Simulation summary

As measured, Al2Si2O7 (metakaolinite) has a formation enthalpy of -792.7 kcal/mol (298 K). Calculations on Al₂Si₂O₇ (P2₁/c) with LAK (remark: doubtful: it includes the strain energy of another functional's geometry) yield a formation energy per atom of -3.17 eV atom⁻¹. Calculations on BaThSb₂ (R-3m) with HSE (remark: doubtful: it includes the strain energy of another functional's geometry) yield a formation energy per atom of -1.23 eV atom⁻¹. With GGA-PBEsol, we obtain for KMgCuSe₂ (P2/c) a formation energy per atom of -0.88 eV atom⁻¹. Calculations on GaAl₄P₂As₃ (I-4m2) with PET-MAD-S 1.6 (machine-learned potential) yield a formation energy per atom of -0.61 eV atom⁻¹. Calculations on Hf₆In₂N (P-3m1) with vdW-DF3-opt2 (remark: doubtful: it includes the strain energy of another functional's geometry) yield a formation energy per atom of -0.55 eV atom⁻¹. Calculations on an isolated sheet of HfSeTe (Pm) (1L nanosheet) with rVV10 yield a formation energy per atom of -0.90 eV atom⁻¹. Calculations on CdHgZn₆Se₈ (Cm) with r²SCAN yield a formation energy per atom of -0.73 eV atom⁻¹. Calculations on YClBr2 (C2/m) with r2SCAN+D3(BJ) yield a formation energy per atom of -2.47 eV atom⁻¹.